Formula & Symmetry & System & Theory & Remark & Result \\
\hline
TlInSeS & R3m & temperature: 300, bands: hse06, carriers: electrons, doping: 19 & strained cells' levels (r²SCAN, without spin-orbit coupling) & - & conduction-band deformation potential 1.9 eV \\
Hg1 Pb1 & No. 194 & - & r²SCAN & - & bulk modulus K 40 GPa \\
Mn5 N5 Ni1 & No. 129 & - & r²SCAN & the magnetic order is undecided & max. atomic moment 3.38 Bohr magnetons; saturation magnetization 0.00 T; absolute spin polarisation at the Fermi level 0.00 %; energy advantage of parallel spin alignment over the best alternative arrangement -83 meV per magnetic atom \\
beta-manganese sulfide & - & - & r²SCAN & - & 58.4 nm reflectivity calculated with time-dependent DFT 7.3 %; 30.4 nm reflectivity calculated with time-dependent DFT 0.13 %; absorption length at 58.4 nm (TDDFT) 16.9 nm; absorption length at 30.4 nm (TDDFT) 72.3 nm \\